ruthenium impurity at a Σ13 (320)/[001] symmetric tilt grain boundary in face-centered cubic copper, substitutional (Cu replaced), solute loading 1.45 atoms per nm²
functional: PBEsol + Landauer transport
remark: the same calculation in r2SCAN missed its lab check on pure metals' clean boundaries; what a magnetic solute adds depends strongly on the functional; the functionals differ on the solute's moment; may not be converged; its magnetic state is unsure
spin-up RA product: 0.590 fΩ m²
specific resistance, ↓ spin channel only: 0.590 fΩ m²